Simulation summary

PBEsol ΔSCF on r²SCAN+rVV10 geometries predicts that a surface Zn atom (bonded to 3 O, and to N of the adsorbate; 1.0 Å below the adsorbate-free surface's top heavy atom) beside the adsorbed product of the step O-H* + Ta(NMe2)5 → O-Ta(NMe2)4* + HNMe2 on hydroxylated (0001) slab of wurtzite ZnO (bridging OH: 5.6 nm⁻²) (adsorbate coverage of 0.92 per nm²) (remark: its lab check passed, but had no case like this; the slab has an unscreened polarization field; the slab's own field lowers the top's lines by roughly 0.2 eV against the substrate's; the product may have lower forms) has a Zn 2p3/2 binding energy shift relative to the substrate peak of -0.03 eV. HSE06 ΔSCF on r²SCAN+rVV10 geometries predicts that a Zn atom (in C2H5Zn; bonded to C, and to 2 Cl of the surface) of reacted ZnEt2 (split into C2H5ClZn (with Cl from the slab, on Cl) and C2H5 (on Ge)) on (2×1)-reconstructed Si0.5Ge0.5(100) with each dimer atom capped by a single Cl (adsorbate coverage of 0.82 per nm²) (remark: not checked against measurements; one random arrangement of the alloy; other products may be lower) has a chemical shift of the Zn 2p3/2 binding energy relative to Zn bonded to 2 C in gaseous ZnEt2 of -0.37 eV. r²SCAN ΔSCF on r²SCAN+rVV10 geometries predicts that a surface Zn atom (bonded to 3 O, and to C of the adsorbate; 1.1 Å below the adsorbate-free surface's top heavy atom; one of 2 alike) beside adsorbed InCp (with a ligand detached from its metal) on InGaZnO4 (amorphous, bare surface) (adsorbate coverage of 0.86 per nm²) (remark: its lab check passed, but had no case like this; one small patch, and a learned potential made the glass; partly dissociated, with a bond stretched by over 18%) has a Zn 2p3/2 binding energy shift relative to the substrate peak of 0.11 eV, a Zn 2p3/2 XPS shift due to initial-state effects, measured from the substrate's own peak of 0.23 eV and a ΔBE_final(Zn 2p3/2) vs. substrate peak of -0.12 eV. r²SCAN ΔSCF on r²SCAN+rVV10 geometries gives a Zn atom (in C2H5Zn; bonded to C, and to P of the surface) of the adsorbed product of the step ZnEt2 → ZnEt* + Et* on bare InP(110) (coverage 0.68 per nm²) (remark: not checked against measurements; the product may have lower forms) a chemical shift of the Zn 2p3/2 binding energy relative to Zn bonded to 2 C in gaseous ZnEt2 of -0.89 eV, an initial-state part of the Zn 2p3/2 shift (relative to Zn bonded to 2 C in gaseous ZnEt2) of 1.20 eV and a final-state (screening) part of the Zn 2p3/2 shift (relative to Zn bonded to 2 C in gaseous ZnEt2) of -2.09 eV. r²SCAN ΔSCF on r²SCAN+rVV10 geometries gives a Zn atom (bonded to 2 C, and to 2 O of the surface) of intact adsorbed ZnEt2 on hydroxylated monoclinic ZrO2(-111) surface (4.5 bridging OH/nm²) (adsorbate coverage of 0.75 per nm²) (remark: not checked against measurements; a bond of the surface opens) a chemical shift of the Zn 2p3/2 binding energy relative to Zn bonded to 2 C in gaseous ZnEt2 of -2.81 eV, an initial-state part of the Zn 2p3/2 shift (relative to Zn bonded to 2 C in gaseous ZnEt2) of -1.45 eV and a final-state (screening) part of the Zn 2p3/2 shift (relative to Zn bonded to 2 C in gaseous ZnEt2) of -1.36 eV.